Calculated properties

Crystal & System & Theory & Remark & Total IR intensity of their stretching modes after the reaction step (electric field normal to the surface) [km/mol] \\
\hline
α-cristobalite SiO$_2$(101) with a single-silanol density of 4.9 nm⁻² & those unreacted O-H bonds that were held in place (6 per cell) around the step O-SiH3* + H2O → O-SiH2(OH)* + H2 (earlier: SiH3(NiPr2) binds at O-H and loses NiPr2 as HNiPr2), slab model with a cell area of 1.6 nm² & finite-field PBEsol & not checked against measurements; the product may have lower forms; each bond is taken as a local mode & 42 \\